Calculated properties

| Formula | Symmetry | Case | Theory | Remark | CQ(⁹³Nb) [MHz] | EFG asymmetry parameter η |
|---|---|---|---|---|---|---|
| monoclinic hafnium oxide | P21/c | C_{O}-Nb_{Hf}, charge -2, spin 1/2, on the O site with 4 Hf at a mean 2.20 Å, about C1 symmetry, nucleus: Nb with 1 C at 1.99 Å and 6 O at 2.10 to 2.36 Å, part of the defect and with the most spin | HSE06 | not checked against measurements | 98.7 | 0.81 |